First-principles data

formula	method	remark	result
cubic ZrO2(110)/GeSe(100) heterostructure	r2SCAN+rVV10 with HSE06 band edges	-	valence offset (film less substrate) -2.99 eV; conduction offset (film less substrate) 0.68 eV
AgI(110)/ZnSnSb2(110) heterostructure	HSE06 hybrid DFT	not checked against measurements	valence offset (film less substrate) -1.19 eV; conduction offset (film less substrate) 0.72 eV
amorphous-SiO2/mostly crystalline HfO2 interface with an oxide layer of Na and Zr in a 50:50 ratio	r2SCAN with HSE06's opening	a learned potential made the glass	calculated slab gap 4.829 eV
CuTe on AlGaN2(0001)	r2SCAN with HSE06 band edges	this method failed its lab check	electron barrier 1.17 eV; hole barrier 3.02 eV
FeP2(001)/SnNb2O6(100) interface	r2SCAN+rVV10	-	work of separation 1.00 J/m²; shortest distance across 1.70 Å; interface dipole 1.13 eV
film of Cu3Au(111) on C49-structured TiSi2(111)	r2SCAN+rVV10	-	work of separation 2.54 J/m²; work of adhesion (at most twice the metal's surface energy) 2.54 J/m²; contact angle 56 degrees; spacing 1.66 Å
Ni3Sn4(001)/NdTe(100) interface	r2SCAN+rVV10	-	work of separation 1.36 J/m²; shortest distance across 2.56 Å; contact potential 1.42 eV
Lu(10-10)/ZrOS(100) interface	r2SCAN+rVV10	this method failed a lab check: work of separation	work of separation 3.12 J/m²